First-principles data

ωB97X-D3(BJ) run on gaseous MgBr⁻, singlet, anion of: magnesium monobromide finished: Hirshfeld partial charge on magnesium = -0.42 e, Hirshfeld partial charge on bromine = -0.58 e